With PET-OMat-S (machine-learned potential), we obtain for tetragonal BaCuGa3 (I4mm) a V/N of 22.0 Å^3/atom.